SnCdS2 (space group No. 8)
functional: PBE+D3(BJ)
formation energy: -0.53 eV atom⁻¹

AlBP2 (space group No. 156)
functional: DFT (LDA)
remark: doubtful: it includes the strain energy of another functional's geometry
formation energy: -0.03 eV atom⁻¹

ordered InP0.4Sb0.6 (space group No. 160)
functional: PET-OMat-S (machine-learned potential)
formation energy: -0.11 eV atom⁻¹

Tl2Ga2SSe3 (space group No. 156)
functional: optB88-vdW
remark: doubtful: it includes the strain energy of another functional's geometry
formation energy: -0.35 eV atom⁻¹

TaCr4C5 (space group No. 166)
functional: PET-OMat-S (machine-learned potential)
formation energy: 0.02 eV atom⁻¹

VNbN2 (space group No. 156)
functional: DFT (LDA)
formation energy: -1.33 eV atom⁻¹

GeSb2SeTe3 (space group No. 44)
functional: DFT-PBEsol
formation energy: -0.05 eV atom⁻¹

Sn2BiTaO6 (space group No. 25)
functional: DFT-PBE
remark: doubtful: it includes the strain energy of another functional's geometry
formation energy: -1.65 eV atom⁻¹

CuPH4 (space group No. 65)
functional: MACE-MPA-0 (machine-learned potential)
remark: doubtful: it includes the strain energy of another functional's geometry
formation energy: 0.40 eV atom⁻¹

BiScSeTe2 (space group No. 160)
functional: DFT (LDA)
formation energy: -0.81 eV atom⁻¹

Nb8CN7 (space group No. 12)
functional: DFT (LDA)
remark: doubtful: it includes the strain energy of another functional's geometry
formation energy: -1.44 eV atom⁻¹

NaAgSc2Te4 (space group No. 123)
functional: DFT-PBE
formation energy: -0.82 eV atom⁻¹

PtCu2Al2 (space group No. 160)
functional: DFT-PBE
formation energy: -0.26 eV atom⁻¹

ordered AlP0.75As0.25 (space group No. 38)
functional: DFT (LDA)
formation energy: -0.57 eV atom⁻¹

VSnTe4 (space group P2/m)
functional: MACE-MPA-0 (machine-learned potential)
remark: not the ground state; doubtful: it includes the strain energy of another functional's geometry
formation energy: -0.22 eV atom⁻¹

ordered HfS0.5Se1.5 (space group No. 5)
functional: DFT-PBEsol
formation energy: -1.00 eV atom⁻¹